[DFT-PBEsol] Al2Ga6As7Sb (space group Pmm2), neutral arsenic monovacancy (site 2 of 4), 32-atom supercell: calculated E_LUMO − E_HOMO = 0.000 eV
[SevenNet-l3i5 (machine-learned potential)] Zr3O2 (space group R-3c): formation energy from the elements = -2.09 eV/atom
[DFT-HSE06] Al5Mn (space group P21/m), aluminum-site lead (site 4 of 4), substitution level 1/30: energy of substitution = 1.23 eV
[HSE12] Al5NiPt2Co2 (space group Amm2): calculated bandgap = 0.00 eV
[rev-vdW-DF2] Ir2Mg2Si (space group P4/mbm): density of states within about 0.2 eV of the Fermi energy = 0.470 states/eV per atom
[TM] MgRh3In2 (space group P4/mmm): density of states within about 0.2 eV of the Fermi energy = 0.250 states/eV per atom
[DFT-PBEsol] Al2Ag2PtPdY6Mg6 (space group P-6): density of states within about 0.4 eV of the Fermi energy = 0.714 states/eV per atom, ΔE_mix vs. P-6 Mg3Y3PtAgAl and P-6 Mg3Y3PdAgAl = -0.511 meV atom⁻¹
[HISS] Al5InAs5Sb (space group Cm), neutral antimony antisite on the arsenic site (site 5 of 5), 36-atom supercell: calculated largest energy gap near the Fermi level = 1.947 eV, calculated E_LUMO − E_HOMO = 1.947 eV
[DFT-r2SCAN] Ga4MnTi (space group P4/mmm), titanium-site niobium, substitution level 1/4: lattice parameter a = 4.386 Å, c-axis length = 5.345 Å, average bond length at the dopant site (10 nearest neighbors) = 2.644 Å, relative variation of the volume per atom = 0.902 %
[DFT-r2SCAN] Mo2AsP (space group Pmc21): average volume per atom = 15.4 Å³/atom
[mBEEF] Cu8Sb (space group I4/mmm), neutral H interstitial, 27-atom cell, Cu-rich (remark: doubtful: it includes the strain energy of another functional's geometry): defect formation enthalpy ΔHf = 0.61 eV
[DFT-PBEsol] Ni7PtCu (space group Fmm2): average volume per atom = 11.1 Å³/atom
[DFT-r2SCAN] NbAlC (space group P4/nmm), (110) surface, 8.9 Å film: average distance from each atom to its closest neighbor = 2.070 Å, film thickness t from the outermost nuclear positions = 6.908 Å, shortest nearest-neighbor distance = 2.010 Å
[mBEEF] (010)-oriented Cu2GeSSe2 surface (space group Imm2), 11.5 Å thick layer: electron work function = 5.11 eV
[DFT-HSE06] Zn4PdPt, film with its surfaces parallel to the (100) planes, around 8 Å in thickness, indices relative to the ordered structure's axes: calculated bandgap = 0.00 eV
[DFT-r2SCAN] Pd2YMg (space group P4/mmm), magnesium-site silver, substitution level 1/8: lattice parameter a = 3.407 Å, c-axis length = 6.441 Å, average bond length at the dopant site (8 nearest neighbors) = 2.860 Å, relative variation of the volume per atom = -0.165 %
[DFT-HSE06] (110)-oriented NiK2O2 surface (space group I4/mmm), 8.3 Å thick layer: largest local magnetic moment (spin contribution) = 1.475 μB
[DFT-r2SCAN] La2IrAg (space group R-3m): formation energy from the elements = -0.56 eV/atom
[DFT (LDA)] MgCd2Hg2S5 (space group I-4m2), Sb substituting for Mg, 1 in 5 (remark: doubtful: it includes the strain energy of another functional's geometry): energy of substitution = 4.32 eV
[DFT (LDA)] γ-GaSe (space group R3m), W substituting for Se (site 1 of 2), 1 in 14 (remark: doubtful: it includes the strain energy of another functional's geometry): energy of substitution = 6.29 eV
[r²SCAN+rVV10] ZrGa2 (space group Cmmm), Hf substituting for Zr, 25% Hf (remark: doubtful: the k-mesh, or the interpolation on it, may be too coarse): density of states within about 0.4 eV of the Fermi energy = 0.320 states/eV per atom
[DFT-HSE06] (11-20)-oriented Ni2La2GeSi surface (space group P-6m2), 6.1 Å thick layer: electron work function = 3.31 eV
[DFT-HSE06] Al5RuSc (space group P4/mmm), ruthenium-site gold, substitution level 1/4 (remark: doubtful: it includes the strain energy of another functional's geometry): energy of substitution = 1.09 eV
[DFT-HSE06] L12 Ni3Ge, germanium-site arsenic, x_As = 12.5% (remark: doubtful: the average over energy may be far from the value at the Fermi level itself, and can even change the other way): density of states within about 0.4 eV of the Fermi energy = 0.333 states/eV per atom